Simulation summary

[HSE06 on r²SCAN geometries] a-InGaZnO4 cooled at a rate of 3 × 10¹² K/s, O atom (bonded to 2 In, 1 Ga and 1 Zn; 3.03 Å from the defect) at interstitial H (charge -1; as H on metal; nearest metals Zn at 1.5 Å, Ga at 2.5 Å, Ga at 2.7 Å, In at 2.9 Å and Ga at 3.0 Å) (remark: such values missed their lab check; a learned potential made the glass; usually not the lowest form at this charge; includes a lasting rearrangement of the glass): oxygen-17 quadrupolar coupling C_Q = 2.79 MHz
[r²SCAN with semicore states] amorphous In2O3, O atom (bonded to 3 In at 2.05 to 2.09 Å) (the higher in coupling of 2 such), defect-free, quenched sample 2 (remark: such values missed their lab check; a learned potential made the glass): oxygen-17 quadrupolar coupling C_Q = 5.88 MHz
[LAK on r²SCAN geometries] amorphous multicomponent oxide with In, Ga and Zn cations in a mole ratio of 1:4:1, O atom (bonded to 2 Ga and 2 Zn; 2.98 Å from the defect) at an O vacancy holding one H (charge +1; as H on metal; the missing O was bonded to 3 Ga; nearest metals Ga at 1.8 Å, Ga at 2.0 Å, Ga at 2.2 Å, Ga at 3.1 Å and Zn at 3.1 Å) (remark: such values missed their lab check; a learned potential made the glass): oxygen-17 quadrupolar coupling C_Q = -3.15 MHz
[LAK on r²SCAN geometries] amorphous multicomponent oxide with In, Ga and Zn cations in a mole ratio of 2:1:1, O atom (bonded to 4 In; 3.68 Å from the defect) at an O vacancy (charge 0; the missing O was bonded to 3 In and 1 Ga; nearest metals In at 1.8 Å, Ga at 1.9 Å, In at 2.6 Å, In at 3.4 Å and In at 3.6 Å) (remark: such values missed their lab check; a learned potential made the glass): oxygen-17 quadrupolar coupling C_Q = -1.33 MHz
[HSE06 on r²SCAN geometries] amorphous InGaO_x (In/Ga = 1/1), O atom (bonded to 2 In and 1 Ga; 3.73 Å from the defect) at interstitial H (charge -1; as a hydroxyl; nearest metals Ga at 2.5 Å, In at 2.6 Å, In at 2.8 Å, In at 2.9 Å and In at 3.0 Å) (remark: such values missed their lab check; a learned potential made the glass; metals trap two of the electrons, and in HSE06 such forms are almost never as stable as charge +1; includes a lasting rearrangement of the glass): oxygen-17 quadrupolar coupling C_Q = 5.40 MHz
[LAK on r²SCAN geometries] amorphous In-Ga-Zn oxide (In:Ga:Zn = 1:1:4), O atom (bonded to 1 Ga and 3 Zn; 2.81 Å from the defect) at an O vacancy holding one H (charge -1; as H on metal; the missing O was bonded to 4 Zn; nearest metals Zn at 1.1 Å, Zn at 1.6 Å, Zn at 2.2 Å, Zn at 3.2 Å and Zn at 3.3 Å) (remark: such values missed their lab check; a learned potential made the glass; metals trap two of the electrons, and in HSE06 such forms are almost never as stable as charge +1; includes a lasting rearrangement of the glass): oxygen-17 quadrupolar coupling C_Q = -1.82 MHz